Computed values

BaSrTiSnO₆ (Pmmm, #47) was studied in rigid-ion Morse (force field), where its volume equals 13 Å³/atom.